Computed values

Task: estimate the r2SCAN+SOC result for Hf<sub>2</sub>NbRh<sub>6</sub>Zn<sub>3</sub> (space group Immm, #71) (-1.5% [010] uniaxial strain).
Answer: density of states within about 0.4 eV of the Fermi energy 0.414 states/eV per atom

Task: estimate the PBEsol result for MgPt<sub>3</sub> (space group Fmmm, #69).
Answer: density of states within about 0.4 eV of the Fermi energy 0.966 states/eV per atom and highest phonon frequency at q = 0 for the cell used in the calculation 286.8 cm⁻¹

Q: What does PBEsol+SOC give for Ni<sub>9</sub>Ga<sub>2</sub>Ge (space group P-3m1, #164)?
A: The density of states within about 0.4 eV of the Fermi energy is 0.986 states/eV per atom, the largest atomic spin magnetic moment is 0.195 μ_B and the largest orbital moment magnitude on any atom is 0.014 μ_B.

Task: estimate the LAK result for HfV<sub>2</sub>In<sub>4</sub> (space group I4/mmm, #139).
Answer: density of states within about 0.4 eV of the Fermi energy 0.569 states/eV per atom

Task: estimate the WC result for Ti<sub>3</sub>Zn<sub>2</sub>Cd (space group Cmmm, #65).
Answer: density of states within about 0.4 eV of the Fermi energy 0.983 states/eV per atom, spin polarisation near the Fermi level -9.29 % and largest atomic spin magnetic moment 0.451 μ_B

Task: estimate the mBEEF result for ZrPd4Pt4 (space group Cm).
Answer: density of states within about 0.4 eV of the Fermi energy 0.854 states/eV per atom

Q: What does r2SCAN+D3(BJ) give for Zr4S5Te3 (space group P3m1)?
A: The density of states within about 0.4 eV of the Fermi energy is 0.285 states/eV per atom, the VRH shear modulus G is 18.90 GPa, the Young's modulus (Voigt–Reuss–Hill average) is 47.47 GPa, the C<sub>11</sub> is 104.9 GPa, the C<sub>12</sub> is 23.53 GPa and the C<sub>13</sub> is 10.77 GPa.

Task: estimate the WC result for MnCu (space group P4/mmm, #123).
Answer: density of states within about 0.4 eV of the Fermi energy 0.690 states/eV per atom and largest atomic spin magnetic moment 3.027 μ_B

Task: estimate the PBEsol result for Ta2NbCN2 (space group Imm2).
Answer: density of states within about 0.4 eV of the Fermi energy 0.249 states/eV per atom, VRH shear modulus G 171.8 GPa, Young's modulus (Voigt–Reuss–Hill average) 433.6 GPa, ν<sub>VRH</sub> 0.262, longitudinal sound speed in the polycrystalline material 6.681 km s⁻¹ and shear sound speed (polycrystalline) 3.794 km s⁻¹

Q: What does BEEF-vdW give for Ba3Mg3Pd3Zn2Cd (space group Cm)?
A: The density of states within about 0.4 eV of the Fermi energy is 0.566 states/eV per atom.

Task: estimate the vdW-DF-cx result for SrCaY2Au4Zn4 (space group C2/m) (biaxial ε∥ = -1.2%, (001) plane) (remark: doubtful: the average over energy may be far from the value at the Fermi level itself, and can even change the other way).
Answer: density of states within about 0.4 eV of the Fermi energy 0.609 states/eV per atom

Q: What does r2SCAN+D3(BJ) give for TiZr<sub>3</sub>SeTe<sub>7</sub> (space group Pm, #6)?
A: The density of states within about 0.4 eV of the Fermi energy is 0.321 states/eV per atom.